reaction Ru(PhEt)(chd)* → Ru(cyclo[C(CHCH3)CHCHCHCHCH])(chd)* + H* on Ru(0001) precovered with 0.6 PhEt per nm², 1.59 nm² cell, PhEt: ethylbenzene, chd: 1,3-cyclohexadiene by RPBE//rev-vdW-DF2 -> TS energy shift, covered minus clean surface, gas-referenced 0.43 eV